Calculated properties

isolated Ar atom on a suspended pristine bilayer of hexagonal SiO2 by rev-vdW-DF2 on r2SCAN+rVV10 geometries (remark: r2SCAN+rVV10 missed its lab check on the few such cases measured) -> physisorption energy E_phys (negative if exothermic) -0.101 eV, adsorption energy in the well inside the pore (vs. free gas, negative if bound) 0.098 eV
short-circuited ZrN(111)/Al0.67Sc0.33N(0001)/ZrN(111) capacitor with a wurtzite film and Zr-terminated electrodes, ferroelectric: 8 cation layers, single domain, ordering: zigzag minority-cation chains, electrodes: rock-salt ZrN strained to the ferroelectric, interfaces: abrupt by self-consistent HSE06 on r2SCAN+rVV10 geometries (remark: the same calculation in HSE06 missed its lab check; a hybrid is unreliable in the metal) -> n-type SBH (polarization away from the interface) 1.20 eV, n-type SBH (polarization into the interface) 0.58 eV, hole injection barrier at the electrode from which the polarization points away 2.91 eV, hole injection barrier at the electrode to which the polarization points 3.53 eV
InGaZnO4 (amorphous), O atom (bonded to 1 In, 1 Ga and 2 Zn at 1.88 to 2.23 Å), melt-quench model no. 3, without defects by HSE06 on r2SCAN geometries (remark: such values missed their lab check; a learned potential made the glass) -> NQCC C_Q for ¹⁷O -2.99 MHz
amorphous multicomponent oxide with In, Ga and Zn cations in a mole ratio of 2:3:1, In atom (bonded to 6 O at 2.12 to 2.43 Å), melt-quench model no. 1, without defects by HSE06 on r2SCAN geometries (remark: such values missed their lab check, which had only other elements; a learned potential made the glass) -> ¹¹⁵In quadrupole coupling C_Q (eQV_zz/h) 110 MHz
α-quartz silicon dioxide, S-on-O substitution (S_O), M_tot = 0 μ_B at q = +2, M_tot = 1 μ_B at q = +1 by DFT (r2SCAN) (remark: it has rearranged away from the named sites; the same atoms are lower as another defect; one charge would lose its carrier to a band) -> mass-weighted structural difference ΔQ = (Σ m_i ΔR_i²)^½ between charge states +2 and +1 8.61 amu^½ Å, largest atom displacement on changing charge state, +2/+1 0.74 Å
polar orthorhombic (Pca21) Hf0.5Zr0.5O2 with Ga on 12.5% of the cation sites and compensating vacancies on 3.12% of the O sites, stress-free, one quasi-random Hf14Zr14Ga4O62 cell, single domain, axis 1 the long one and 3 along the polarization as counted from fluorite by r2SCAN+rVV10 (remark: not checked against measurements) -> d33 -2.0 pm/V, d31 -2.9 pm/V, d32 -2.7 pm/V, d15 -2.5 pm/V, d24 8.6 pm/V, d33,f piezo coefficient of a clamped thin film (c-axis direction) -3.70 pm/V
the gas-phase dissociation SiBrI3 → SiBrI2 + I by B2GP-PLYP-D3(BJ)//ωB97X-D3(BJ) (remark: not checked against measurements) -> BDE at 0 K 2.84 eV
the gas-phase dissociative ionization e⁻ + C3H6 → allyl⁺ + H + 2 e⁻, parent molecule: propene, allyl: allyl radical by ωB97M-V//ωB97X-D3(BJ) -> thermochemical threshold at 0 K 11.71 eV
calcium–iodine neutral-atom pair in isolation, lowest potential curve found, separated-atom asymptote set to zero by scalar-relativistic ωB97M-V (remark: not checked against measurements) -> E_int at R = 0.25 Å 10840.8 eV, E_int at R = 0.3 Å 7056.0 eV, E_int at R = 0.35 Å 4761.9 eV, E_int at R = 0.4 Å 3349.8 eV, E_int at R = 0.45 Å 2442.2 eV, E_int at R = 0.5 Å 1830.8 eV
HCl adsorbed on bare α-Al2O3(1-102), coverage 0.82 per nm², intact by r2SCAN+rVV10 (remark: at best metastable, as a reacted form is lower in r2SCAN+rVV10) -> Q_Bader(adsorbate), net 0.00 e, change in vacuum level on adsorption -0.42 eV
chlorine-on-oxygen substitutional defect in amorphous indium-gallium-zinc oxide (In:Ga:Zn molar ratio of 1:2:1), site: O, original neighbors: Ga 1.84 Å, Ga 1.93 Å, In 2.10 Å, Zn 2.30 Å, Fermi level: CBM, reference states: ½Cl2 and ½O2 by hybrid DFT (HSE06) (remark: a learned potential made the glass; not checked against measurements; one site in one model; includes a lasting rearrangement of the glass) -> E_form, charge state +1 2.29 eV
lithium–manganese neutral-atom pair in isolation, lowest potential curve found, separated-atom asymptote set to zero by scalar-relativistic CCSD(T) (remark: not checked against measurements) -> E_int at R = 1.8 Å 1.795 eV, E_int at R = 2 Å 1.096 eV, E_int at R = 2.2 Å 0.476 eV, E_int at R = 2.4 Å 0.051 eV
single ruthenium adatom on a bare InAs(110) surface by HSE06+D3(BJ)//r2SCAN+rVV10 (remark: the same calculation in r2SCAN+rVV10 missed its lab check on metal adatoms; the adatom is metastable, as it's lower once it enters or rearranges the surface; functionals disagree on its spin) -> E_ads (vs. isolated atom, negative = bound) -2.746 eV
one K atom on free-standing monolayer 1T-SnS2 with two S vacancies, one in each face and as close as they can be, where it lands, in a periodic sheet of 46 atoms by HSE06+rVV10 on r2SCAN+rVV10 geometries -> highest occupied level relative to vacuum on the atom side -5.02 eV, lowest unoccupied molecular orbital (LUMO) energy with respect to the vacuum on the atom's side of the sheet -4.25 eV
defective monoclinic ZrO2 (P21/c) containing non-charge-compensated O vacancies, 3.12% of O sites, in-plane lattice fixed to that of the (111)-oriented polar phase under 0% biaxial strain, own lowest-energy orientation, Zr32O62 supercell by DFT (PBEsol) (remark: not checked against measurements; the monoclinic phase is strongly distorted) -> direction-averaged clamped-strain static permittivity 27.9, static relative permittivity perpendicular to the film, strain fixed, long axis ~55° and twofold axis ~55° from the normal, normal in its acute angle 24.0, ⟨ε_∞⟩ 6.03, minimum principal value of the static relative permittivity tensor at fixed strain 18.4, intermediate principal static dielectric constant (strain-clamped) 26.0, largest principal static relative permittivity ε^S 39.3
MFM capacitor at 0 V (ferroelectric: tetragonal P4mm PbTiO3 (001), both electrodes: Pt (001)), 17 cation planes thick, ending in PbO, fcc Pt strained to fit the film, abrupt single-domain model, with Sr in place of all the outermost cations at its top interface, at the top electrode by PBEsol on r2SCAN+rVV10 geometries (remark: the same calculation in r2SCAN+rVV10 missed its lab check; carriers spilled into the film in r2SCAN+rVV10, so barriers and fields reflect a pinned band edge, not the interface; includes any change in the interface's bonding) -> Φ_n(P away from electrode) − Φ_n(P toward electrode) 1.63 eV
reaction Pt(CH3)2(cod)(g) + SiH3N(CH3)2(g) → PtSi(s) + CH3NCH2(g) + 5 C2H2(g) + 6 H2(g), cod: 1,5-cyclooctadiene by rev-vdW-DF2 (remark: this method missed its lab check, putting depositions too far uphill) -> reaction energy (electronic) 12.58 eV, reaction free energy at 200 °C with each gas at 1 bar 4.19 eV, reaction free energy at 300 °C with each gas at 1 bar 2.75 eV, reaction free energy at 400 °C with each gas at 1 bar 1.29 eV
a shorted capacitor of polar (Pca21) Hf0.5Zr0.5O2 (001) between Ti-ended TiN(111) electrodes, 8 cation planes thick, ordered alloy, rock-salt TiN strained to fit the film, abrupt single-domain model, polarization counted from cubic fluorite, polarized from bottom to top, with one O moved from the film's outermost layer into the electrode at the bottom interface, one per 79 Å², neutral cell by r2SCAN+rVV10 (remark: not checked against measurements; an electrode reconstructed; the vacancy moved or changed its form; the defect is spread over several sites; the film became distorted at an interface) -> defect-to-bottom-electrode electron transfer (Bader, electrode atoms only) 0.07, Bader electron transfer ΔN (defect → top-electrode atoms) 0.07, Bader charge of the moved O -1.46 e, depth of the moved O past the electrode's first metal plane 1.11 Å
perovskite SrTiO3 with 4 Ba for Sr in 8 formula units, one quasi-random cell, (111) film at +2% biaxial strain, space group Cc by r2SCAN+rVV10 (remark: not checked against measurements; for one orientation of the dopants) -> VBM O fraction 0.99, fraction of Ti character at the bottom of the conduction band 0.88, fraction of O character at the bottom of the conduction band 0.10
solution-phase reaction H2O + Si(OH)2(CH2SiH3)2 → SiH3(CH3) + Si(OH)3(CH2SiH3) (solvent: water), non-ionized species at 1 mol·L⁻¹ in pure water, solvent not modeled explicitly by PBE0-D3(BJ)/SMD//B3LYP-D4 (remark: checked against only a few measurements) -> ΔG of reaction (25 °C) -90.9 kJ/mol
the reaction SiH2Cl* → SiHCl* + H* on Ru/Si-terminated CsCl-type RuSi(110) by rev-vdW-DF2 (remark: this method missed its lab check) -> activation energy from the adsorbed reactant 0.52 eV
the gas-phase dissociation WI⁻ → W⁻ + I by ωB97M-V//ωB97X-D3(BJ) (remark: not checked against measurements; includes a large, rough spin-orbit shift; a ground state's spin is unsure) -> energy of dissociation at 0 K 3.61 eV
dissociative electron ionisation of an isolated C2F3Cl molecule into CF2CCl⁺, atomic fluorine and 2 outgoing electrons, parent molecule: chlorotrifluoroethylene by ωB97M-V//ωB97X-D3(BJ) (remark: a ground state's spin is unsure) -> thermochemical threshold at 0 K 14.41 eV
magnesium–krypton neutral-atom pair in isolation, lowest unrestricted SCF solution located by scalar-relativistic r2SCAN -> ⟨S²⟩(R = 1.8 Å) 0.00, ⟨S²⟩(R = 2 Å) 0.00, ⟨S²⟩(R = 2.2 Å) 0.00, ⟨S²⟩(R = 2.4 Å) 0.00, ⟨S²⟩(R = 2.6 Å) 0.00, ⟨S²⟩(R = 2.8 Å) 0.00